Computed values

At the r2SCAN on r2SCAN+rVV10 geometries level, free-standing GeO2 in the rutile structure (P42/mnm, (101) slab, thickness = 6 cation layers) (2×1 cell, with 5 H2O taken up on each face per 46 Å² cell) (remark: not checked against measurements) shows a formation energy from bulk rutile (P42/mnm) and free H2O molecules at 0 K of -151.6 meV per cation. At the r2SCAN on r2SCAN+rVV10 geometries level, free-standing TiO2 in the rutile structure (P42/mnm, (001) slab, thickness = 10 cation layers) (2×2 cell, with 8 H2O taken up on each face per 84 Å² cell) (remark: not checked against measurements; these methods wrongly put other TiO2 phases below rutile) shows a formation energy from bulk rutile (P42/mnm) and free H2O molecules at 0 K of -78.4 meV per cation.